Calculations on interstitial O at the 90° Shockley partial in Si (Fd-3m) (Burgers vector 1/6⟨112⟩, line along ⟨110⟩, glide plane (111), core structure: glide set, with the single-period reconstruction, one defect per 15.4 Å of line) with HSE06 on r2SCAN geometries (remark: the same calculation in r2SCAN missed its lab check) yield a dislocation binding energy for a Fermi level 0.1 eV above the valence band maximum, positive if attractive of 0.93 eV and a dislocation binding energy for a Fermi level 0.98 eV above the valence band maximum, positive if attractive of 0.93 eV.